Calculated properties

[PET-OMAD-S (machine-learned potential)] ReMoS4, sheet, -0.8% uniaxial strain in its plane, at right angles to a shortest lattice vector: ΔE vs. the undeformed cell = 0.697 meV atom⁻¹, uniaxial stress as force per unit width (positive for tension) = -0.937 N/m
[Stillinger-Weber (force field)] Zn8S7Se (P3m1, No. 156), +0.75% equibiaxial strain in (0001): ΔE vs. the undeformed cell = 0.762 meV atom⁻¹, mean biaxial stress (tension positive) = 0.813 GPa
[PBEsol] GeSSe, 2D sheet, in-plane strain: -1.6%, biaxial: ΔE vs. the undeformed cell = 5.762 meV atom⁻¹
[bond-order (force field)] Cd2SeTe (R3m, No. 160), (0001) plane strained biaxially by +2.4%, remaining dimensions unchanged: ΔE vs. the undeformed cell = 11.18 meV atom⁻¹, mean biaxial stress (tension positive) = 2.280 GPa
[MACE-MPA-0 (machine-learned potential)] ZrTi3N4 (R-3m, No. 166), +1.6% equibiaxial strain in (0001): ΔE vs. the undeformed cell = 7.119 meV atom⁻¹, mean biaxial stress (tension positive) = 6.857 GPa
[PET-OMAD-S (machine-learned potential)] Co3NiSi8 (R-3m, No. 166), uniaxial strain ε = +1% along [11-20]: ΔE vs. the undeformed cell = 0.886 meV atom⁻¹, uniaxial stress σ (positive in tension) = 2.260 GPa
[PET-OMAD-S (machine-learned potential)] RbYS2 (R-3m, No. 166), -1% equibiaxial strain in (11-20): ΔE vs. the undeformed cell = 1.614 meV atom⁻¹, mean biaxial stress (tension positive) = -0.996 GPa
[PBE+D3(BJ)] Ti2Sn2S7Se (P3m1), +1.6% uniaxial strain along [1-100], other dimensions held (remark: doubtful: the cells may differ in a second way, such as a distortion that only some of them made, so their differences needn't come from the stated change): ΔE vs. the undeformed cell = 1.653 meV atom⁻¹, uniaxial stress σ (positive in tension) = 1.867 GPa
[PET-MAD-S 1.6 (machine-learned potential)] TiMoRu6 (P-6m2, No. 187), -1.6% equibiaxial strain in (11-20): ΔE vs. the undeformed cell = 6.809 meV atom⁻¹, mean biaxial stress (tension positive) = -5.107 GPa
[PET-OMat-S (machine-learned potential)] Nd2O2Se (P-3m1, No. 164), +1% equibiaxial strain in (0001): ΔE vs. the undeformed cell = 2.203 meV atom⁻¹, mean biaxial stress (tension positive) = 1.749 GPa
[PBEsol] HfZrV2Si2Ge2 (Pmm2, No. 25), uniaxial strain ε = -1.5% along [001] (remark: doubtful): ΔE vs. the undeformed cell = 0.684 meV atom⁻¹
[rigid-ion Morse (force field)] ZrTiO4 (Cmmm, No. 65), -1% equibiaxial strain in (001): ΔE vs. the undeformed cell = 3.419 meV atom⁻¹, mean biaxial stress (tension positive) = -4.780 GPa
[rigid-ion Morse (force field)] Ba2SnTiO6 (Amm2, No. 38), +0.5% equibiaxial strain in (001) (remark: doubtful): ΔE vs. the undeformed cell = 0.685 meV atom⁻¹, mean biaxial stress (tension positive) = 1.609 GPa
[PET-OMAD-S (machine-learned potential)] In4Ga2Sb3As3 (P-4m2), +3% uniaxial strain along [110]: ΔE vs. the undeformed cell = 3.444 meV atom⁻¹, uniaxial stress σ (positive in tension) = 1.292 GPa
[GFN1-xTB (tight binding)] HfTi7N4 (Imm2, No. 44), under +1.5% shear between [010] and [001]: ΔE vs. the undeformed cell = -54.95 meV atom⁻¹, shear stress τ = -6.399 GPa
[r2SCAN] orthorhombic SrZrO3 (Pnma, No. 62), uniaxial strain ε = -1% along [010]: ΔE vs. the undeformed cell = 1.149 meV atom⁻¹, uniaxial stress σ (positive in tension) = -2.481 GPa
[PET-OMat-S+D3(BJ) (machine-learned potential)] Sb8Te3Se9 (Pm, No. 6), uniaxial strain ε = -1% along [010]: ΔE vs. the undeformed cell = 0.398 meV atom⁻¹, uniaxial stress σ (positive in tension) = -0.477 GPa
[PBEsol] ScPb2NbO6 (Pmm2, No. 25), -1% equibiaxial strain in (010): ΔE vs. the undeformed cell = 2.225 meV atom⁻¹, mean biaxial stress (tension positive) = -2.366 GPa
[PBEsol] Rb2NaAgTi2O6 (C2, No. 5), under +2.25% shear between [001] and [010]: ΔE vs. the undeformed cell = 0.550 meV atom⁻¹, shear stress τ = 0.552 GPa
[PET-OMat-S (machine-learned potential)] Zr3Ti3Hg2 (R32, No. 155), -1% equibiaxial strain in (10-10): ΔE vs. the undeformed cell = 2.459 meV atom⁻¹, mean biaxial stress (tension positive) = -2.031 GPa
[PW91] HfTi3O8 (Cm, No. 8), -0.5% equibiaxial strain in (100): ΔE vs. the undeformed cell = 0.513 meV atom⁻¹, mean biaxial stress (tension positive) = -1.294 GPa
[EAM (force field)] FeCo4Ni (P3m1, No. 156), -0.5% equibiaxial strain in (0001): ΔE vs. the undeformed cell = 0.471 meV atom⁻¹, mean biaxial stress (tension positive) = -1.741 GPa
[PET-MAD-S 1.6 (machine-learned potential)] FeNiB2 (Pmc2_1, No. 26), +0.75% equibiaxial strain in (001): ΔE vs. the undeformed cell = 1.288 meV atom⁻¹, mean biaxial stress (tension positive) = 3.496 GPa
[PET-OMAD-S (machine-learned potential)] Nb3Au (Pm-3n), +1.5% uniaxial strain along [110]: ΔE vs. the undeformed cell = 1.479 meV atom⁻¹, uniaxial stress σ (positive in tension) = 1.820 GPa